Computed values

Within r²SCAN on r²SCAN+rVV10 geometries, a Cl atom (in ClMoO2; bonded to Mo) of the adsorbed product of the step Si-H* + MoO2Cl2 → Si-MoO2Cl* + HCl on Si0.5Ge0.5(100)-(2×1), with one H on each dimer atom (coverage 0.82 per nm²) (remark: one random arrangement of the alloy; the product may have lower forms) is found to have an initial-state Bader charge of Cl (no core hole) of -0.53 e.
Within B3LYP-D4/C-PCM, aqueous acid attack by H3O⁺ on cluster-modeled SiO2 (Si(OH)3-OSiF3) with hydrolytic Si-O bond rupture (extra explicit waters: 3, etchant: 1 M, mechanism: associative) (remark: this method missed its lab check; probably too high, as the hydronium must stay beside the bond) is found to have a free energy difference at 25 °C between the two points that fix the ωB97M-V barrier (upper minus lower) of 86.1 kJ/mol.